Crystal	Space group	Functional	Mean distance from the Ta site to its 7 nearest neighbours [Å]
monoclinic ZrTa₃Si₃Ge	Pm	DFT (r2SCAN)	2.678